Calculated properties

amorphous InGaZnO4 with 6.9 OH per nm², band of the rock of SiH2 bonded to two O (mixed with the skeletal bend at SiH2 bonded to two O; one mode per cell) at the reacting site after the step O-SiH3* + H2O → O-SiH2(OH)* + H2 (earlier: SiH3(NiPr2) binds at O-H and loses NiPr2 as HNiPr2), 1.2 nm² cell / r²SCAN+rVV10 (remark: not checked against measurements; one small patch, and a learned potential made the glass; the product may have lower forms) / IR intensity per cell from the dynamic dipole normal to the surface: 54 km/mol
fully passivated Si(100)-2×1 with one OH on each dimer atom along one side of the row and one H on each along the other, band of the antisymmetric Mo-O stretch of O bonded to Mo (one mode per cell) at the reacting site before the step O-H* + O-MoO2Cl* → (O)2MoO2* + HCl (earlier: MoO2Cl2 binds at O-H and loses Cl as HCl), A$_{cell}$ = 1.2 nm² / PBEsol (remark: not checked against measurements; another conformer than in r2SCAN+rVV10) / IR intensity per cell from the dynamic dipole normal to the surface: 21 km/mol
amorphous mixed oxide of indium, gallium and zinc in the atomic proportions 1:4:1, O atom (neighbours Ga at 1.82 Å (which has 4 O), Ga at 1.87 Å (4 O), Ga at 2.19 Å (5 O); 2.62 Å from the defect) at an O vacancy (charge +2; the missing O was bonded to 2 Ga and 1 Zn; nearest metals Ga at 1.6 Å, Ga at 2.4 Å, Zn at 2.7 Å, Ga at 3.0 Å and Ga at 3.5 Å) / LAK on r²SCAN geometries (remark: such values missed their lab check; a learned potential made the glass; includes a lasting rearrangement of the glass) / nuclear quadrupole coupling constant C_Q of ¹⁷O: 5.74 MHz / quadrupolar asymmetry: 0.17
gaseous NiMe2(tmeda), name: dimethyl(tetramethylethylenediamine)nickel / ωB97X-D3(BJ) / distance between the central Ni atom and a coordinating C atom: 1.918 Å / distance between the central Ni atom and a coordinating N atom: 2.087 Å / C–Ni–C valence angle: 87 deg / minimum bond angle θ(C–Ni–N): 94 deg / θ$_{max}$(C–Ni–N): 178 deg / N–Ni–N valence angle: 85 deg